Within r2SCAN-D4//ωB97X-D3(BJ), the gas-phase dissociative ionization e⁻ + La(NH2)(OEt)2 → La(OEt)2 + NH2⁺ + 2 e⁻ (remark: not checked against measurements) is found to have an E<sub>th</sub> (thermochemical, 0 K) of 14.71 eV.